Simulation summary

With mTASK, we obtain for KMgBO3 in C2/c, monoclinic an average electron effective mass of 0.57 m_0.

With optPBE-vdW, we obtain for BiSb5O8S in P1, triclinic an average electron effective mass of 0.63 m_0.